{"formula": "VTi7CN7", "sg": "No. 160", "case": "N-site As (As(N)) (site 5 of 7), doped with 4.76% arsenic", "xc": "DFT (r2SCAN)", "electronic density of states near the Fermi level (within about 0.4 eV) [states/eV per atom]": 0.443}
{"formula": "Al3Cu2Ta3(11-20) surface", "sg": "No. 156", "case": "d_slab = 8.7 Å", "xc": "DFT (r2SCAN)", "average nearest-neighbour interatomic distance [Å]": 2.548, "slab thickness between the outermost nuclei [Å]": 6.890, "min. internuclear distance [Å]": 2.455}
{"formula": "Sr2CoO2Br2", "sg": "I4/mmm", "case": "Cl substituting for O, 1 in 10", "xc": "DFT-LDA", "electronic density of states near the Fermi level (within about 0.4 eV) [states/eV per atom]": 0.599, "spin polarisation in the vicinity of the Fermi level [%]": -85.10, "net spin magnetization integrated over the cell [Bohr magnetons]": 11.35, "largest single-site spin moment (m_max) [Bohr magnetons]": 1.986}
{"formula": "Ni3Ti2", "sg": "No. 63", "case": "Ni-site Pt (PtNi) (next to 7 Ni and 5 Ti), doped with 16.7% platinum", "xc": "DFT (PBEsol)", "electronic density of states near the Fermi level (within about 0.4 eV) [states/eV per atom]": 0.812}
{"formula": "Sc2Au4ZnGa", "sg": "R-3m", "case": "(11-20) surface, 11.5 Å film", "xc": "HISS", "electronic density of states near the Fermi level (within about 0.2 eV) [states/eV per atom]": 0.383}
{"formula": "Ga6PdRu5(001) surface", "sg": "No. 71", "case": "d_slab = 12.7 Å", "xc": "r²SCAN+rVV10+SOC", "remark": "doubtful: it includes the strain energy of another functional's geometry", "surface energy σ [J/m^2]": 2.2}
{"formula": "HfGa2Cd3O8", "sg": "No. 8", "xc": "GW (G0W0 from r²SCAN)", "calculated widest gap in the density of states around EF [eV]": 2.537, "calculated highest occupied to lowest unoccupied eigenvalue gap [eV]": 2.537}
{"formula": "Ga3PAs2", "sg": "No. 156", "case": "neutral As vacancy (VAs) (site 1 of 4), 36-atom cell, μi = μi(pure element)", "xc": "MS1", "remark": "doubtful: it includes the strain energy of another functional's geometry", "energy of formation [eV]": 3.4}
{"formula": "Bi3SbS3Te3", "sg": "No. 8", "case": "neutral interstitial Cu atom (Cu(i)), 30-atom cell, μi = μi(pure element)", "xc": "SevenNet-l3i5+D3(BJ) (machine-learned potential)", "energy of formation [eV]": 0.8}
{"formula": "Ga2Sr5(001) surface", "sg": "No. 15", "case": "d_slab = 8.1 Å", "xc": "hybrid DFT (HSE06)", "work function [eV]": 2.7}
{"formula": "ZnCu2Au(110) surface", "sg": "No. 25", "case": "d_slab = 8.7 Å", "xc": "DFT (r2SCAN)", "remark": "doubtful", "electronic density of states near the Fermi level (within about 0.2 eV) [states/eV per atom]": 0.304}
{"formula": "ordered Ga0.2Al0.8P0.8As0.2", "sg": "No. 8", "xc": "PBEsol+D3", "remark": "doubtful: it includes the strain energy of another functional's geometry", "formation energy [eV atom⁻¹]": -0.5}